According to r²SCAN+rVV10, Rh_6/α-Al2O3(0001) (clean surface) (lowest-energy non-flat-lying structure) has a shortest Rh-Rh distance in the cluster of 2.37 Å, a shortest distance to a surface O atom of 2.11 Å, a total Bader charge of the cluster of -0.39 e, a Hirshfeld-partitioned net spin moment on the supported cluster of 5.7 Bohr magnetons and an adhesion energy from a single-point free-cluster reference at the supported geometry (positive if bound) of 6.66 eV.